At the HSE06 hybrid DFT level, Cs3VF6 in R-3m, rhombohedral shows a calculated direct gap Eg^dir of 3.74 eV.

At the HSE06 hybrid DFT level, PTeSe3 in P21/c, monoclinic shows a calculated direct gap Eg^dir of 1.60 eV, a calculated band gap with SOC of 1.47 eV and a calculated minimum vertical band gap in the presence of SOC of 1.61 eV.